{"compound": "amorphous Si2N2O with 1.7 NH2, 3.4 OH and 3.4 NH per nm²", "system": "reaction N-H* + SiHCl3 → N-SiHCl2* + HCl, 1.18 nm² cell, gas at 10 Pa", "method": "transition-state theory on r²SCAN+rVV10", "remark": "this method missed its lab check on sticking probabilities; includes a surface proton's move; its edge-sharing tetrahedra may be unusually reactive; one patch of a glass that a learned potential made; the slab has a lower form; with estimated vibrations", "log10(ν / s⁻¹) of the reaction out of the adsorbed state at 250 °C": 13.6, "log10(k/s⁻¹) from the adsorbed state at 250 °C": 8.6}